Calculated properties

compound; theory; remark; thermodynamic energy threshold E_thr at 0 K [eV]
the gas-phase dissociative ionization e⁻ + IrCl2(NH2) → IrCl2⁺ + NH2 + 2 e⁻; ωB97M-V//ωB97X-D3(BJ); not checked against measurements; 12.61